DFT results

Crystal & Symmetry & Case & Method & Formation energy [eV] \\
\hline
Al$_2$CTe & R3m & neutral C vacancy, 28-atom cell, chemical potentials of the pure elements & PET-OMat-S (machine-learned potential) & 0.67 \\